{"formula": "1T-PtSe2", "sg": "P-3m1", "case": "sheet, 4 layers", "xc": "DFT-PBEsol", "work function [eV]": 4.82}